First-principles data

With ωB97X-D3(BJ), we obtain for gaseous Hf(OSiH2OSiH2OSiH2(cyclo[CHCHCHCHCH]))(CH3)2Cp a dipole moment of 1.69 D.

With B3LYP-D4/C-PCM with 12 explicit outer waters, we obtain for aqueous [FeF4(H2O)2]²⁻ (octahedral, quintet) (remark: a structure keeps a stray imaginary mode) a mean bond length from Fe to F of 2.089 Å, a mean bond length from Fe to water of 2.236 Å, a number of hydrogen bonds donated to the outer waters of 4 and a number of hydrogen bonds accepted from the outer waters of 9.

Calculations on Si–C bond cleavage in the SiC or SiCO cluster model Si(OH)$_{2}$F-CH$_{2}$SiH$_{3}$ by HF$_{2}$⁻ in aqueous solution (3 further explicit waters, etchant at 1 mol/L, associative path) with LC-ωPBE-D3(BJ)/SMD//B3LYP-D4 (remark: this method missed its lab check) yield a Gibbs energy of the reactant complex relative to the separated reactants (25 °C) of 14.6 kJ/mol, a Gibbs energy of the first transition state relative to the separated reactants (Si-F forms and H transfer, 25 °C) of 71.5 kJ/mol, a Gibbs energy of the intermediate relative to the separated reactants (adduct, 25 °C) of 28.6 kJ/mol, a Gibbs energy of the second transition state relative to the separated reactants (Si-C breaks and H transfer, 25 °C) of 143.1 kJ/mol and a Gibbs energy of the product complex relative to the separated reactants (25 °C) of -82.0 kJ/mol.

Calculations on gaseous BH with PBE0-D3(BJ) yield a B-H distance (centre to ligand) of 1.234 Å, an intrinsic atomic orbital charge on the central B of -0.01 e and a Bader charge on the central B of 0.68 e.